DFT results

rhombohedral FeMgO3 (space group R-3), (0001) in-plane biaxial strain of -2% | DFT-PBE | out-of-plane strain normal to (0001) 1.603 %
rhombohedral NaPO3 (space group R-3c), (0001) in-plane biaxial strain of +3% | DFT-r2SCAN | out-of-plane strain normal to (0001) -2.133 %
Nb6WC2N5 (space group P3m1), +1% biaxial strain in the (0001) plane | DFT-PBEsol | out-of-plane strain normal to (0001) -0.381 %
trigonal Mo2S2SeTe (space group P3m1), (0001) in-plane biaxial strain of +1% | rVV10 | out-of-plane strain normal to (0001) -0.481 %
rhombohedral ordered Ga0.6Al0.4Sb (space group R3m), (0001) in-plane biaxial strain of +1.5% | DFT-PBE | out-of-plane strain normal to (0001) -0.688 %
4H-GeC (space group P6_3mc), (0001) in-plane biaxial strain of -1% | DFT-r2SCAN | out-of-plane strain normal to (0001) 0.199 %
trigonal MoWS2Te2 (space group P3m1), (0001) in-plane biaxial strain of +1.5% | PBE+D3(BJ) | out-of-plane strain normal to (0001) -0.591 %
Ti6GaAs (space group P-6m2), -1% biaxial strain in the (0001) plane | DFT-PBEsol | out-of-plane strain normal to (0001) 0.698 %
rhombohedral ordered InP0.5As0.5 (space group R3m), (0001) in-plane biaxial strain of +1.5% | DFT-PBEsol | out-of-plane strain normal to (0001) -0.899 %
Na3ClI2 (space group P-3m1), +1.5% biaxial strain in the (0001) plane | DFT-PBE | out-of-plane strain normal to (0001) -1.199 %
ZrTaNbVC4 (space group R3m), +1% biaxial strain in the (0001) plane | DFT-PBEsol | out-of-plane strain normal to (0001) -0.692 %
trigonal Ge2As2Te5 (space group P-3m1), (0001) in-plane biaxial strain of +2.4% | rVV10 | out-of-plane strain normal to (0001) -2.447 %